HSE12s gives La₂Ru₃CoZn₄ in P4̄m2 an electronic density of states near the Fermi level (within about 0.2 eV) of 0.333 states/eV per atom and a maximum local spin moment of 2.236 Bohr magnetons.
DFT-LDA gives PdSi₂ in C2/m an electronic density of states near the Fermi level (within about 0.2 eV) of 0.276 states/eV per atom.
r2SCAN meta-GGA predicts that Fe₂Au₆Ni in C2/m has an electronic density of states near the Fermi level (within about 0.2 eV) of 0.469 states/eV per atom, a spin polarization P close to the Fermi level of -41.17 % and a maximum local spin moment of 3.477 Bohr magnetons.
v2-sregTM predicts that Cs₂IrCl₂Br₄ in I4/mmm has an electronic density of states near the Fermi level (within about 0.2 eV) of 0.762 states/eV per atom, a spin polarization P close to the Fermi level of -86.59 % and a maximum local spin moment of 0.596 Bohr magnetons.
BEEF-vdW predicts that ordered Ta₀.₅Nb₀.₅Pd₃ in P6̄m2 (under biaxial strain of -1% in the (112̄0) plane) has an electronic density of states near the Fermi level (within about 0.2 eV) of 0.545 states/eV per atom.
HISS gives NbAuIn in P6₃/mmc an electronic density of states near the Fermi level (within about 0.2 eV) of 0.589 states/eV per atom.
LAK predicts that Co₂AgSn₄ in R3̄m has an electronic density of states near the Fermi level (within about 0.2 eV) of 0.494 states/eV per atom.
r2SCAN meta-GGA gives K₂TiN₂ in P3̄m1 (under biaxial strain of -2.4% in the (0001) plane) an electronic density of states near the Fermi level (within about 0.2 eV) of 0.418 states/eV per atom, an E_strain of 12.94 meV per atom and a mean in-plane stress σ∥ (positive = tensile) of -4.878 GPa.
optB86b-vdW+SOC gives Co₃Ni in P6₃/mmc (external pressure of 8 GPa) an electronic density of states near the Fermi level (within about 0.2 eV) of 0.660 states/eV per atom, a maximum local spin moment of 1.579 Bohr magnetons and a maximum absolute site-resolved orbital moment m_orb of 0.063 Bohr magnetons.
WC gives HfFePtSi2 in I-4m2 (on the lattice of HfFeNiSi2) an electronic density of states near the Fermi level (within about 0.2 eV) of 0.406 states/eV per atom.
OFR2 gives NiAu₂InBi in P3m1 (keeping the PdAu₂InBi lattice) an electronic density of states near the Fermi level (within about 0.2 eV) of 0.579 states/eV per atom.
DFT-LDA gives HfNiAl in P-62m an electronic density of states near the Fermi level (within about 0.2 eV) of 0.420 states/eV per atom.
rSCAN gives Mn2CoAl3 in P4/mmm (+3% biaxial strain in the (001) plane) (remark: doubtful) an electronic density of states near the Fermi level (within about 0.2 eV) of 0.503 states/eV per atom, a spin polarization P close to the Fermi level of -10.72 % and a maximum local spin moment of 2.440 Bohr magnetons.
optB88-vdW predicts that AuAl in P2₁/m (ε = +1.5% along [001], all other strain components zero) has an electronic density of states near the Fermi level (within about 0.2 eV) of 0.241 states/eV per atom.
DFT (PBEsol) predicts that TiPd₂Ag₄ in C2/m (-0.5% strain applied along the [010] axis) has an electronic density of states near the Fermi level (within about 0.2 eV) of 0.478 states/eV per atom, an E_strain of 0.054 meV per atom and a σ_uniaxial (tensile > 0) of -0.205 GPa.
MS-PBEl predicts that AlW₇ in P4/mmm has an electronic density of states near the Fermi level (within about 0.2 eV) of 0.567 states/eV per atom.
r2SCAN meta-GGA gives V₃Ru₂ in P4/mmm an electronic density of states near the Fermi level (within about 0.2 eV) of 1.060 states/eV per atom.
HSE06 hybrid DFT predicts that SrMgAuSi₂ in I4̄m2 has an electronic density of states near the Fermi level (within about 0.2 eV) of 0.180 states/eV per atom.
DFT (PBEsol) gives Al4NbC5 in I4/m (on the lattice of Hf4NbC5) an electronic density of states near the Fermi level (within about 0.2 eV) of 0.553 states/eV per atom.
r2SCAN meta-GGA predicts that LaPdPtGe₂ in I4̄m2 (keeping the CaPdPtGe₂ lattice) has an electronic density of states near the Fermi level (within about 0.2 eV) of 0.579 states/eV per atom.
MS-PBEl gives CrMn3 in Pm-3m an electronic density of states near the Fermi level (within about 0.2 eV) of 1.097 states/eV per atom and a Fermi-surface average of vF of 4.217 10⁵ m/s.
DFT (PBEsol) gives GdYP₂ in R3̄m (under biaxial strain of -1.2% in the (0001) plane) an electronic density of states near the Fermi level (within about 0.2 eV) of 0.121 states/eV per atom, a spin polarization P close to the Fermi level of 15.90 %, a maximum local spin moment of 6.793 Bohr magnetons, an E_strain of 3.373 meV per atom and a mean in-plane stress σ∥ (positive = tensile) of -1.957 GPa.
r2SCAN meta-GGA predicts that BaPbRhGe₂ in I4mm has an electronic density of states near the Fermi level (within about 0.2 eV) of 0.359 states/eV per atom.
LAK predicts that TiVO₄ in I4̄m2 has an electronic density of states near the Fermi level (within about 0.2 eV) of 0.546 states/eV per atom, a spin polarization P close to the Fermi level of 100 % and a maximum local spin moment of 1.055 Bohr magnetons.
DFT-LDA predicts that BaPd₂Ga in R3̄m (under biaxial strain of -1% in the (0001) plane) has an electronic density of states near the Fermi level (within about 0.2 eV) of 0.465 states/eV per atom and a Fermi-surface average of vF of 5.198 10⁵ m/s.
MS-PBEl gives Zn4Cu3 in I4/mmm (+3% uniaxial strain along [110]) an electronic density of states near the Fermi level (within about 0.2 eV) of 0.225 states/eV per atom.
BEEF-vdW predicts that WNb₂Pt in Amm2 (keeping the WMo₂Pt lattice) (remark: doubtful: a control may not isolate what it is meant to, or may not be quite as described) has an electronic density of states near the Fermi level (within about 0.2 eV) of 0.917 states/eV per atom.
MN15-L gives Mn₃Co₄Pt in P4̄m2 (shear strain of +4.5% between the [100] and [001] directions) (remark: doubtful) an electronic density of states near the Fermi level (within about 0.2 eV) of 0.685 states/eV per atom, a spin polarization P close to the Fermi level of -48.40 % and a maximum local spin moment of 4.074 Bohr magnetons.
vdW-DF2 gives Zr3Si in Pmmn an electronic density of states near the Fermi level (within about 0.2 eV) of 0.797 states/eV per atom.
r2SCAN meta-GGA predicts that TaAg₈ in I4/mmm (external pressure of 8 GPa) has an electronic density of states near the Fermi level (within about 0.2 eV) of 0.367 states/eV per atom.
DFT (PBEsol) predicts that LaMnSiN in P4/nmm (-1.2% strain applied along the [001] axis) has an electronic density of states near the Fermi level (within about 0.2 eV) of 0.416 states/eV per atom, a spin polarization P close to the Fermi level of 20.62 %, a maximum local spin moment of 1.470 Bohr magnetons, a magnetocrystalline anisotropy energy E_MCA (positive favors an easy axis) of 0.020 meV per atom, a magnetocrystalline anisotropy energy density (positive for an easy axis) of 0.211 MJ/m³ and an orbital moment m_orb of the most strongly magnetic element of 0.025 Bohr magnetons.
DFT (PBEsol) gives YScAu₂Pb₂ in P3m1 (remark: doubtful: the average over energy may be far from the value at the Fermi level itself, and can even change the other way) an electronic density of states near the Fermi level (within about 0.2 eV) of 0.230 states/eV per atom.